compound	space group	system	theory	remark	result
Fe1 Sb1 V1	P6_3/mmc	[1-100] axis strained uniaxially by +1.5%	HSE06	doubtful	net spin moment 1.2 μB per atom
Al5 In1 Sb6	P3m1	-	r²SCAN+SOC	-	cell volume per atom 30 Å³ per atom
Fe1 Ge3 Ir4	P4/mmm	-	PBEsol+DMFT	-	maximum long-time d-shell magnetic moment in the paramagnetic phase 2.659 μ_B; largest instantaneous d-shell magnetic moment 2.833 μ_B
Ge1 La2 Pd2	Immm	-	PBEsol	-	shear sound speed (polycrystalline) 1.874 km/s; Debye temperature from elastic constants 224.3 K
Ca1 Cu2 Pb2 Sc1	P-3m1	-	optB86b-vdW	-	computed VBM–CBM gap 0.0 eV
Al1 In1 N3 Sc1	P3m1	biaxially strained by +2% in the (0001) plane, cell otherwise fixed	PBEsol	-	total energy per atom referenced to zero strain 13.55 meV per atom; average in-plane stress (tensile positive) 9.831 GPa
Sc3 Si1 Te2	Immm	-	HSE06	-	Debye temperature from elastic constants 348.9 K
Ag2CrO2	P-3m1	-	BLYP	-	lowest zone-centre optic mode frequency (negative when imaginary) 48.06 cm⁻¹
Mo1 Nb1 Pd1	P4/nmm	-	HSE06	-	computed VBM–CBM gap 0.0 eV
Au4Sn2Se3STe2	P1	on the lattice of Ag4Sn2Se3STe2	r2SCAN	without LO-TO splitting	highest optical phonon frequency at Γ 352 cm⁻¹
Hf1 Se4 V2	Imma	-	PBEsol	without LO-TO splitting	highest optical phonon frequency at Γ 242 cm⁻¹
In3BNP3	Cm	-	PBEsol	-	Voigt–Reuss–Hill shear modulus 32.50 GPa; modulus of elasticity (Hill average) 85.76 GPa; highest zone-center phonon frequency of the computed cell 850.3 cm⁻¹; ν (Hill average) 0.320; isotropic aggregate V_P 4.946 km/s; shear sound speed (polycrystalline) 2.547 km/s
Ti2Ni	I4/mmm	-1.2% biaxial strain in the (001) plane	HSE06	-	lowest zone-centre optic mode frequency (negative when imaginary) 171.4 cm⁻¹
Au5 Ta1	C2/m	P = 3 GPa	HSE06	-	average DOS within approximately ±0.2 eV of the Fermi level 0.322 states/eV per atom
ordered Al0.75In0.25Se	Pm-3m	[110] axis strained uniaxially by -0.8%	r2SCAN	-	total energy per atom referenced to zero strain 0.268 meV per atom; tension-positive uniaxial stress -0.482 GPa
In1 La7	Fm-3m	[110] axis strained uniaxially by +1.5%	MS0	-	average DOS within approximately ±0.2 eV of the Fermi level 1.253 states/eV per atom; total energy per atom referenced to zero strain 0.631 meV per atom; tension-positive uniaxial stress 0.506 GPa
Hf1 Pt1 Zr1	P4/nmm	-	MS2	doubtful: it includes the strain energy of another functional's geometry	ΔE_f -0.7 eV atom⁻¹
Al6 O12 W1	R-3	-	SCAN+rVV10	doubtful	effective mass of electrons 6.49 m0
Zn3IrSn8	Pm-3m	-	HSE06	-	computed VBM–CBM gap 0.0 eV
Cd3 S2 Se1	P31m	-	HSE06	-	computed min. direct gap 1.927 eV
Y2 Zn1 Zr1	P4mm	-	HSE06	-	computed VBM–CBM gap 0.0 eV
Ga1 In2 N6 Sc3	P2/m	-	PBEsol	doubtful: two programs disagree under PBEsol	average high-frequency dielectric constant 11.86; orientationally averaged refractive index in the long-wavelength limit 3.444
Cs2TlInCl4	P2/m	-	HSE06	-	computed min. direct gap 3.954 eV
Cr1 Cu2 Pd1	P4/mmm	-	PBEsol	-	net spin moment 1.0 μB per atom